compound	symmetry	functional	result	measured
C12H8AgF6N6P	P-1	r²SCAN+rVV10 shifted to the HSE06 gap	refractive index extrapolated to infinite wavelength 1.91; electronic contribution to the dielectric constant 3.66; long-wavelength birefringence 0.762; Δn at 589 nm 1.230; threshold energy for direct absorption of 1 per micrometer 1.62 eV; calculated onset–gap separation (E_onset − E_gap) 0.02 eV	-
CdTeAt	C2/m	r²SCAN+rVV10 shifted to the HSE06 gap	refractive index extrapolated to infinite wavelength 2.67; electronic contribution to the dielectric constant 7.13; index of refraction at 589 nm 3.11; long-wavelength birefringence 0.621; Δn at 589 nm 0.895; threshold energy for direct absorption of 1 per micrometer 2.16 eV	-
Cr2S2ICl	Pmm2	r²SCAN+rVV10 shifted to the HSE06 gap	refractive index extrapolated to infinite wavelength 2.74; electronic contribution to the dielectric constant 7.52; index of refraction at 589 nm 2.98; long-wavelength birefringence 0.468; Δn at 589 nm 0.448; threshold energy for direct absorption of 1 per micrometer 1.48 eV	-
rubidium thallium cadmium fluoride (Rb2TlCd2F7)	I4/mmm	r²SCAN shifted to the HSE06 gap	refractive index extrapolated to infinite wavelength 1.58; electronic contribution to the dielectric constant 2.49; index of refraction at 589 nm 1.60; long-wavelength birefringence 0.001; Δn at 589 nm 0.001; reciprocal dispersive power 49	-
cotunnite-type calcium fluoride	-	r²SCAN shifted to the HSE06 gap	refractive index extrapolated to infinite wavelength 1.51; electronic contribution to the dielectric constant 2.27; index of refraction at 589 nm 1.51; long-wavelength birefringence 0.004; Δn at 589 nm 0.004; reciprocal dispersive power 100	CaF2 (Fm-3m): refractive index 1.4 (approximate), size of the birefringence 0.0025 (evaporated film, from columnar microstructure, optic axis normal to film); CaF2 (fluorite, Fm-3m): electronic permittivity 2.047 (80 K)
cesium copper tin chloride (CsCu2SnCl8)	P-1	r²SCAN+rVV10 shifted to the HSE06 gap	refractive index extrapolated to infinite wavelength 2.15; electronic contribution to the dielectric constant 4.62; index of refraction at 589 nm 1.94; long-wavelength birefringence 0.583; Δn at 589 nm 0.309; threshold energy for direct absorption of 1 per micrometer 0.96 eV	-
Mg6CdZnO8	P4/mmm	r²SCAN shifted to the HSE06 gap	refractive index extrapolated to infinite wavelength 1.81; electronic contribution to the dielectric constant 3.27; index of refraction at 589 nm 1.84; long-wavelength birefringence 0.006; Δn at 589 nm 0.007; reciprocal dispersive power 44	-
LaBi3O4Cl4	Amm2	r²SCAN shifted to the HSE06 gap	refractive index extrapolated to infinite wavelength 2.23; electronic contribution to the dielectric constant 4.98; index of refraction at 589 nm 2.30; long-wavelength birefringence 0.130; Δn at 589 nm 0.143; reciprocal dispersive power 23	-